First-principles data

crystal, symmetry, theory, conduction-band effective mass [mₑ], experimental value
Ga₂O₃, P3₁21, vdW-DF-C09, 0.27, "Ga2O3 (β, C2/m): electron mass 0.28 m_e"